Computed values

Within optB88-vdW//rev-vdW-DF2, the reaction IrO(EtCp)* → Ir(EtCp)* + O* on Ir(111) (remark: this method puts whole depositions too far uphill) is found to have a reaction energy with each species adsorbed separately of -0.36 eV.
the Mg–Mn pair (neutral atoms, isolated) (lowest electronic state found, relative to the separate atoms) was studied in scalar-relativistic ωB97M-V (remark: not checked against measurements), where its potential energy of interaction with the atoms 0.15 Å apart equals 10316.5 eV, its potential energy of interaction with the atoms 0.2 Å apart equals 5880.0 eV, its potential energy of interaction with the atoms 0.25 Å apart equals 3710.1 eV, its potential energy of interaction with the atoms 0.3 Å apart equals 2523.2 eV, its potential energy of interaction with the atoms 0.35 Å apart equals 1714.4 eV and its potential energy of interaction with the atoms 0.4 Å apart equals 1185.8 eV.
The bound H–vacancy pair, with the vacancy on the N site, in HfN (Fm3̄m) (H next to 6 Hf) was studied in r²SCAN, where its shortest hydrogen-hafnium distance equals 2.23 Å and its distance from H to the nearest ideal N lattice site (vacant) equals 0.00 Å.
gaseous MgCp(NHMe) (name: (cyclopentadienyl)(methylamido)magnesium) was studied in ωB97M-V without VV10//ωB97X-D3(BJ) (remark: not checked against measurements), where its electronic contribution to the mean static polarizability equals 14.3 Å³.